Computed values

At the DFT-r2SCAN level, a Si dangling bond (backed by two N and one O) with added SH near the interface of Si4O5N2 on Si(001) (z = 1.9 Å into amorphous Si₄O₅N₂, with z = 0 at interface 1) (remark: one site in one model; the site was built around H, so may be tight; a lower structure may be missing; not checked against measurements) shows an E_bind (>0 = bound) relative to free SH•, charge 0 before and after of 3.48 eV, a binding energy (positive if bound) relative to a free SH radical (Fermi level at the VBM of Si) of 2.79 eV, a binding energy (positive if bound) relative to a free SH radical (Fermi level at mid-gap of Si) of 3.17 eV and a binding energy (positive if bound) relative to a free SH radical (Fermi level at the CBM of Si) of 3.48 eV.
According to DFT-HSE06, an O vacancy with added SH near the interface of amorphous Al2O3 on amorphous InGaZnO4 (0.2 Å into the amorphous InGaZnO4 from interface 1) (remark: one site in one model; the passivant doesn't stay bonded at the defect; not checked against measurements) has an E_bind (>0 = bound) relative to free SH•, charge +1 before and after of 3.06 eV.